{"formula": "HfZrN2", "sg": "P4/mmm", "case": "(110) surface, 6.8 Å film", "xc": "DFT-PBE", "work function [eV]": 2.27}
{"formula": "AgCu(001) surface", "sg": "C2/m", "case": "d_slab = 12.9 Å", "xc": "DFT-r2SCAN", "work function [eV]": 4.31}